DFT results

Crystal & Symmetry & System & Theory & Remark & Result \\
\hline
ZrB₂ & P6/mmm & vacancy-assisted Na migration, substitutional on the Zr site, paired with V_Zr & r2SCAN & - & Bader charge on Na at the saddle point 0.77 e; μ(Na) at the transition state 0 Bohr magnetons; V_rel (saddle point) 1.7 Å^3; shortest Na-B interatomic distance at the saddle point 2.44 Å; shortest Na-Zr interatomic distance at the saddle point 2.56 Å \\
an extra Na atom in amorphous Ti35Al15N50 & - & relaxed from the largest voids, mean over sites & r2SCAN & a learned potential made the glass & Bader partial charge of sodium at the transition state of the lowest-activation-energy hop 0.81 e; atomic volume of Na from Bader analysis, saddle point of the easiest hop 7.4 Å^3; magnetic moment of Na at the saddle point of the lowest-barrier hop 0 Bohr magnetons; closest-atom distance from Na at the transition state of the lowest-barrier diffusion hop 2.17 Å \\
Na on W's site in amorphous WSi2 & - & mean over sites & r2SCAN & a learned potential made the glass & Bader partial charge of sodium 0.77 e; Bader atomic volume of Na 7.0 Å^3; μ(Na) 0 Bohr magnetons; nearest-neighbor distance of Na 2.62 Å \\
Ti₂CN & I4₁/amd & Na interstitial defect (Naᵢ), chemically ordered alloy & r2SCAN & - & partial charge on sodium from Bader analysis 0.72 e; Na magnetic moment 0 Bohr magnetons; Ω_rel 19.0 Å^3; shortest Na-N interatomic distance 1.95 Å; shortest Na-Ti interatomic distance 2.09 Å; shortest Na-C interatomic distance 2.16 Å \\
HfC & Fm-3m & Na migration by the vacancy mechanism, on Hf's site, paired with a vacancy of Hf & r2SCAN & - & QTAIM charge of Na in the ground-state configuration 0.79 e; magnetic moment of Na in the lowest-energy state 0 Bohr magnetons; ground-state relaxation volume -0.7 Å^3; d_min(Na-C) in the lowest-energy configuration 2.41 Å \\
Na atom inserted into amorphous MoN & - & inserted into the largest voids, then relaxed, average over sites & r2SCAN & a learned potential made the glass & Bader charge of Na at rest 0.83 e; QTAIM atomic volume of Na at the equilibrium position 6.8 Å^3; Na magnetic moment at the energy minimum 0 Bohr magnetons; shortest interatomic distance from Na after relaxation 2.21 Å \\